Computed values

rock-salt cadmium monosulfide / r2SCAN / net magnetization 0.00 Bohr magnetons per atom
padmaite (BiPdSe) / r2SCAN+rVV10 / net magnetization 0.00 Bohr magnetons per atom
Sr3PaO6 in R-3 / r2SCAN / net magnetization 0.10 Bohr magnetons per atom
Mg8Cd7SnO16 in P-1 / r2SCANh / net magnetization 0.00 Bohr magnetons per atom
Pb2CdO2Br2 in C2/m / r2SCAN+rVV10 / net magnetization 0.00 Bohr magnetons per atom
LaNbN2 in P6_3/mmc / r2SCAN / net magnetization 0.00 Bohr magnetons per atom
ordered Sr1.875Ca0.125NbO3N in Cm / r2SCAN / net magnetization 0.00 Bohr magnetons per atom
Na2BeB2O5 in C2/c / r2SCAN+rVV10 / net magnetization 0.00 Bohr magnetons per atom
Cu8Mg4Ge4NTe15 in Cm / HSEsol / net magnetization 0.00 Bohr magnetons per atom
YCuIn in P-62m / r2SCAN / net magnetization 0.00 Bohr magnetons per atom
MoSeS in P-3m1 / r2SCAN+D4 / net magnetization 0.00 Bohr magnetons per atom
Hg4BeSe5 in I-4 / HSE06+D3 / net magnetization 0.00 Bohr magnetons per atom
Ag2BeSiS4 in I-4 / r2SCAN / net magnetization 0.00 Bohr magnetons per atom
Ba2Mg16Ga in R3m / r2SCAN / net magnetization 0.00 Bohr magnetons per atom
bismuth arsenide in R3m / r2SCANh / net magnetization 0.00 Bohr magnetons per atom
Co6GeB2 in Immm / r2SCAN / net magnetization 0.81 Bohr magnetons per atom
Th2Ir4Ga3 in Cmce / r2SCAN / net magnetization 0.00 Bohr magnetons per atom
Ag2CdSiSe3S in Cm / HSE06+D3 / net magnetization 0.00 Bohr magnetons per atom
La3InO6 in Cmc2_1 / r2SCAN+rVV10 / net magnetization 0.00 Bohr magnetons per atom
tetragonal spinel cobalt manganite / r2SCAN+U+rVV10 (remark: the magnetic order is undecided) / net magnetization 0.00 Bohr magnetons per atom; vs measured: CoMn2O4 (spinel): saturation moment per atom 0.014 μB (4 K)
Ti3NbP3 in Pm-3m / r2SCAN / net magnetization 0.26 Bohr magnetons per atom
Ru5ZnSi4 in R-3m / r2SCAN / net magnetization 0.00 Bohr magnetons per atom
MgPdAl6 in P4/mmm / r2SCAN / net magnetization 0.00 Bohr magnetons per atom
silver antimony diselenide in R-3m / r2SCAN / net magnetization 0.00 Bohr magnetons per atom
Ag2MgGeSe2S2 in C2 / r2SCAN / net magnetization 0.00 Bohr magnetons per atom
CaPb2 in C2/m / r2SCAN+rVV10 / net magnetization 0.00 Bohr magnetons per atom
suolunite (Ca2Si2O5(OH)2·H2O) in Fdd2 / r2SCAN / net magnetization 0.00 Bohr magnetons per atom
LiSc2Rh3 in P4/mmm / r2SCAN / net magnetization 0.00 Bohr magnetons per atom
CdSbP in Pna2_1 / r2SCAN+rVV10 / net magnetization 0.00 Bohr magnetons per atom
CaLaMgTaO6 in Pc / HSE06 / net magnetization 0.00 Bohr magnetons per atom
La2Al2Ge in Cmcm / r2SCAN+rVV10 (remark: the magnetic order is undecided) / net magnetization 0.11 Bohr magnetons per atom
Ge2Te3 in P-31m / r2SCAN / net magnetization 0.00 Bohr magnetons per atom